{"compound": "delafossite CuTaN2", "space_group": "R-3m", "system": "+0.8% biaxial strain in the (10-10) plane", "method": "GLLB-SC", "theoretical lowest direct band-gap energy E_dir [eV]": 2.127}
{"compound": "Cd3ZnF8", "system": "sheet", "method": "RPBE", "remark": "doubtful", "harmonic average of the effective mass of holes over crystal directions [m0]": 6.551}
{"compound": "Ga3NPAs", "space_group": "P3m1", "method": "PET-MAD-S 1.6 (machine-learned potential)", "ΔEf [eV atom⁻¹]": -0.27}
{"compound": "PbSi5Ge6", "space_group": "P3m1", "system": "+2% uniaxial strain along [0001], other dimensions held", "method": "DFT-PBE", "density of states within about 0.4 eV of the Fermi energy [states/eV per atom]": 0.139, "energy difference ΔE with respect to the unstrained lattice [meV/atom]": 3.196, "σ (uniaxial, tension positive) [GPa]": 2.264}
{"compound": "ordered In0.5Ga0.5As0.5Sb0.5", "space_group": "R3m", "system": "biaxially strained by +3% in the (0001) plane", "method": "r2SCAN+D3(BJ)", "theoretical energy band gap [eV]": 0.00}
{"compound": "MnO3Zr", "space_group": "R3c", "method": "DFT-PBEsol", "remark": "not the ground state", "atomic volume [Å³ per atom]": 12.0}
{"compound": "HfNb3O8", "space_group": "R-3m", "method": "DFT-PBEsol", "density of states within about 0.4 eV of the Fermi energy [states/eV per atom]": 0.559}
{"compound": "ordered Sn0.5Si0.5O2", "space_group": "P2_1", "method": "DFT-r2SCAN", "CBM effective mass [m0]": 0.58}
{"compound": "C2GaV", "space_group": "P3m1", "method": "PET-OMat-S (machine-learned potential)", "c44 [GPa]": 39.58, "νH": 0.350, "polycrystalline longitudinal sound velocity [km/s]": 6.760, "polycrystalline shear wave velocity [km/s]": 3.245, "elastic Debye temperature θD [K]": 471.6}
{"compound": "ScRuGe", "space_group": "P-62m", "system": "-2.4% biaxial strain in the (0001) plane", "method": "LAK", "average in-plane stress (tensile positive) [GPa]": -6.892}
{"compound": "rutile O2V", "system": "uniaxially strained by +3% along [100]", "method": "PET-OMat-S (machine-learned potential)", "energy difference ΔE with respect to the unstrained lattice [meV/atom]": 5.215, "σ (uniaxial, tension positive) [GPa]": 5.500}
{"compound": "CCr2MoN2", "space_group": "Amm2", "system": "pressurized to 2 GPa", "method": "DFT-PBEsol", "atomic volume [Å³ per atom]": 8.6}
{"compound": "Br4TlY", "space_group": "Cmmm", "system": "uniaxially strained by +2.25% along [001]", "method": "HSE06@PBE", "theoretical energy band gap [eV]": 4.04}
{"compound": "Sb2SeTe2", "space_group": "R3m", "method": "PET-OMAD-S+D3(BJ) (machine-learned potential)", "c44 [GPa]": 44.63, "νH": 0.288}
{"compound": "ordered In0.5Ga0.5Se", "space_group": "R3m", "method": "PBEsol+D3", "lowest Γ-point phonon frequency excluding acoustic modes (imaginary reported as negative) [cm^-1]": 48.26}
{"compound": "ordered Si3.5Ge1.5C2", "space_group": "R3m", "system": "biaxially strained by -1.5% in the (0001) plane", "method": "DFT-r2SCAN", "density of states within about 0.4 eV of the Fermi energy [states/eV per atom]": 0.226}